When orthorhombic MgLi₂SiS₄ (No. 40) is calculated with HSE, the computed band gap is 0.88 eV. When orthorhombic PdSiS (No. 29) is calculated with HSE03, the computed band gap is 0.72 eV.